Within DD-r²SCAN, Al on Si's site next to a vacancy of N in Si2N2O in Cmc21 (in its lowest form at each charge) (remark: the pair may not be bound; not checked against measurements) is found to have a minimum principal component of the elastic dipole tensor, charge state -2, Fermi level at the valence band maximum (positive for expansion) of -1.7 eV, a middle of the three eigenvalues of the elastic dipole P, charge state q = -2, Fermi level pinned at the VBM, P > 0 for expansion of 11.0 eV and a highest elastic dipole principal value for the defect with charge -2, Fermi level at the top of the valence band (expansion positive) of 20.4 eV.